Q: What does HSE06 on r2SCAN+rVV10 geometries give for a slab model of the antipolar orthorhombic Pbca ZrO2 (100) surface (free-standing, 6 cation layers) (indices for (a, b, c) = (10.1, 5.3, 5.1) Å, 2 HCl(ads) per 27 Å² on each side) (remark: not checked against measurements; sensitive to the arrangement of H; the k-mesh can miss a band edge)?
A: The ionisation energy (mean of both faces) is 8.67 eV, the mean electron affinity of the two faces is 4.08 eV and the calculated energy gap (counting any surface states) is 4.60 eV.

Task: estimate the one-shot HSE06 on r2SCAN+rVV10 orbitals and geometries result for a slab model of the monoclinic Hf0.5Zr0.5O2 (-111) surface (P21/c, free-standing, 5 cation layers) (Hf and Zr on alternating planes, each surface covered with 1 HF per 44 Å² cell) (remark: not checked against measurements; sensitive to the arrangement of H; the k-mesh can miss a band edge).
Answer: E_vac − E_VBM at the surface with the higher E_vac 7.64 eV, ionisation potential referenced to the lower of the two faces' vacuum levels 7.56 eV, EEA on the high-vacuum-level side of the film 2.02 eV, electron affinity relative to the lower of the film's two vacuum levels 1.94 eV and calculated energy gap (counting any surface states) 5.61 eV